Simulation summary

[ωB97M-V//ωB97X-D3(BJ)] the gas-phase ion-pair formation e⁻ + NiOI → NiO⁺ + I⁻ + e⁻ (remark: not checked against measurements): thermochemical threshold energy at 0 K = 8.42 eV
[r²SCAN+rVV10] (001) SnF₄ surface, reaction Sn* + F* + HCl(g) → SnCl* + HF(g) at a top Sn atom (originally bonded to 6 F), cell area 1.65 nm² (remark: not checked against measurements): reaction energy of the ligand's uptake = -0.29 eV
[PBE0-D3(BJ)//ωB97X-D3(BJ)] gaseous RhCl4, name: rhodium tetrachloride: electronic energy of the quartet relative to the doublet = 0.15 eV
[r²SCAN+rVV10] monoclinic P21/c Hf₀.₅Zr₀.₅O₂ with 3.12% cation-site Be doping and 1.56% of O sites vacant for charge compensation, epitaxially strained to the (111) plane of the polar phase at +2% biaxial strain, in its own lowest-energy orientation, single Zr₁₆Hf₁₅BeO₆₃ SQS: volume per cation site = 33.56 Å³, mean in-plane stress (positive if tensile) = -1.2 GPa